Formula & Space group & Case & Theory & Remark & Substitutional energy [eV] \\
\hline
ordered Ga0.5Al0.5As0.75Sb0.25 & P3m1 & Si_Al center (site 2 of 2), substitution level 1/8 & PET-OMAD-S (machine-learned potential) & - & 1.17 \\
ordered In0.625Ga0.375Se & P3m1 & Al_In center (site 5 of 5), substitution level 1/15 & r2SCAN+D4 & doubtful: it includes the strain energy of another functional's geometry & -0.46 \\
B2 AlIr & - & Mg_Al center, substitution level 1/16 & HSE06 & - & 0.23 \\
Ni7Al & Fm-3m & Zn substituting for Al, 1 in 4 & PET-OMat-S (machine-learned potential) & - & 1.14 \\